r2SCAN gives Ba3AuSn22 (R3m) a net spin moment of 0.0 μB per atom. r2SCAN predicts that ZnV4S8 (#216) has a net spin moment of 0.5 μB per atom. r2SCAN+rVV10 gives α-manganous sulfide a net spin moment of 0.0 μB per atom. r2SCAN+rVV10 gives Ba3MgTe2S3 (P63/m) a net spin moment of 0.0 μB per atom. HSE06 gives K2MgH4 (#139) a net spin moment of 0.0 μB per atom. r2SCAN predicts that CuAl4BSe8 (#216) has a net spin moment of 0.0 μB per atom. r2SCAN gives LaAlO (#129) a net spin moment of 0.0 μB per atom. r2SCAN predicts that DyTaON2 (#33) (remark: 4f moments left out) has a net spin moment of 0.0 μB per atom.